Formula & Space group & Functional & Shear modulus (Hill average) [GPa] & Young's modulus (Hill average) [GPa] & Poisson's ratio (Hill average) & Longitudinal speed of sound in a polycrystal [km/s] & Transverse speed of sound in a polycrystal [km/s] & Elastic Debye temperature [K] \\
\hline
AlCu$_5$Pt$_6$ & Cmmm, No. 65 & MACE-MPA-0 (machine-learned potential) & 65.54 & 175.1 & 0.336 & 4.198 & 2.086 & 289.7 \\